Within LAK on r2SCAN geometries, an O atom (bonded to 1 In, 1 Ga and 2 Zn; 3.24 Å from the defect) at an O vacancy (charge 0; the missing O was bonded to 1 Ga and 2 Zn; nearest metals Ga at 1.5 Å, Zn at 1.7 Å, Zn at 2.8 Å, In at 3.1 Å and Ga at 3.6 Å) in low-density a-InGaZnO<sub>4</sub> (ρ = 4.75 g/cm³) (remark: such values missed their lab check; a learned potential made the glass; the sign means little, as η is near 1) is found to have an electric quadrupole coupling constant C_Q of the O-17 nucleus of 1.46 MHz.